r2SCAN+rVV10 predicts that C₃H₄N₆O (P2₁/c) has a heat of formation of 0.15 eV per atom.
r2SCAN predicts that BaMg2AuSi (I4mm) has a single-crystal elastic constant C11 of 100 GPa, a single-crystal elastic constant C12 of 22.8 GPa, a single-crystal elastic constant C13 of 40.3 GPa, a single-crystal elastic constant C33 of 81.1 GPa, a single-crystal elastic constant C44 of 33.8 GPa and a single-crystal elastic constant C66 of 29.3 GPa.
r2SCAN+rVV10 predicts that PtBi₂Te (Pnma) has a dNN(Pt–Te) of 2.69 Å and a dNN(Pt–Bi) of 2.85 Å.
r2SCAN gives SrMg₉Cu₃ (C2/m) a reflectivity for light of wavelength 450 nm of 74 %, a reflectivity for light of wavelength 550 nm of 78 %, a reflectivity for light of wavelength 633 nm of 78 % and a reflectivity for light of wavelength 650 nm of 78 %.